Simulation summary

PNO (space group I212121), biaxially strained by -1% in the (010) plane by r2SCAN meta-GGA → longest distance from N to its first shell of neighbours 1.558 Å, strain normal to the (010) plane 0.044 %